Simulation summary

With hybrid DFT (HSE06), we obtain for the point defect Al_Mg in norsethite BaMg(CO3)2 in R-3c, rhombohedral a donor level (+/0) above E_v of 5.26 eV and a donor level (+/0) below E_c of 1.02 eV.
Calculations on the neutral point defect V_Be in α-BeO (at the Be-rich extreme) with DFT (r2SCAN) yield a defect formation enthalpy ΔH_f of 9.5 eV.
With hybrid DFT (HSE06), we obtain for the point defect Zr_Zn in zinc-blende ZnSe in F-43m, cubic (remark: further charges may be stable) a ZPL energy for hole capture by the +1 charge state of 1.35 eV, a relaxation energy E_rel (hole capture, initial charge +1) of 0.34 eV, an average phonon energy for hole capture in charge state +1 of 25 meV, a lower bound to the Huang-Rhys S factor for hole capture at a centre in charge state +1 of 13.7, a ΔE_b (classical, nonradiative hole capture, q = +1) of 0.74 eV and a photoluminescence peak energy for radiative recombination of a valence-band hole with the defect in charge state +1 of 1.01 eV.
With r2SCAN with HSE06 band edges, we obtain for the point defect Cr_Sc in ScGeSbO6 in P42nm, tetragonal (remark: further charges may be stable; Its formation energy is below zero at every Fermi level, so either the crystal takes up this defect in bulk, or a competing phase that would limit it isn't listed) a no-phonon line energy for electron trapping by the defect in charge state +1 of 2.43 eV, a Franck-Condon shift d_FC for capture of an electron by a center of charge +1 of 0.74 eV, an average phonon energy for electron capture in charge state +1 of 81 meV, a lower-bound Huang-Rhys factor for capture of an electron by the defect with charge +1 of 9.1, a classical barrier for electron capture by multiphonon emission at a center of charge +1 of 0.97 eV and an emission maximum assuming radiative electron capture by a center of charge +1 of 1.69 eV.